Simulation summary

With hybrid DFT (HSE06), we obtain for K on Ga's site in wurtzite GaN in P63mc (charge -1, spin 1/2, about Cs symmetry, nucleus: Ga with 4 N at 1.94 to 1.98 Å, 4.95 Å from the atom with the most spin) (remark: the isotropic part lacks core polarization) a smallest-magnitude principal value of the ⁶⁹Ga hyperfine tensor of -4.30 MHz, an intermediate-magnitude principal value of the ⁶⁹Ga hyperfine tensor of -4.84 MHz and a ⁶⁹Ga A-tensor eigenvalue of largest magnitude of -4.85 MHz.